{"compound": "KBeP", "space_group": "P-6m2, no. 187", "method": "HLE17", "remark": "doubtful", "hole mass (harmonic mean over directions) [m_e]": 0.522}
{"compound": "CaCu2SiTe4", "space_group": "I-42m, no. 121", "method": "r²SCAN+D3(BJ)-ATM", "hole mass (harmonic mean over directions) [m_e]": 0.509}
{"compound": "MgBeZn2O4", "space_group": "P3m1", "method": "PBEsol", "hole mass (harmonic mean over directions) [m_e]": 1.006, "shear modulus (Hill average) [GPa]": 20.55, "Young's modulus (Hill average) [GPa]": 58.85, "elastic constant C11 [GPa]": 157.0, "elastic constant C12 [GPa]": 146.6}
{"compound": "Ga5P2As2Sb", "space_group": "Imm2, no. 44", "method": "r2SCAN", "hole mass (harmonic mean over directions) [m_e]": 0.260}
{"compound": "Al2STe2", "space_group": "Imm2, no. 44", "method": "HISS", "remark": "doubtful", "hole mass (harmonic mean over directions) [m_e]": 0.568}
{"compound": "PbZn3Se2Te2", "space_group": "Cm", "method": "GLLB-SC", "hole mass (harmonic mean over directions) [m_e]": 0.543}
{"compound": "SnGe2SiO8", "space_group": "Cmmm", "method": "PBEsol", "hole mass (harmonic mean over directions) [m_e]": 1.380, "shear modulus (Hill average) [GPa]": 130.2, "Young's modulus (Hill average) [GPa]": 328.4, "Poisson's ratio (Hill average)": 0.261, "longitudinal speed of sound in a polycrystal [km/s]": 8.188}
{"compound": "Sc3In2Al2N7", "space_group": "R-3m, no. 166", "method": "vdW-DF-cx", "hole mass (harmonic mean over directions) [m_e]": 0.577}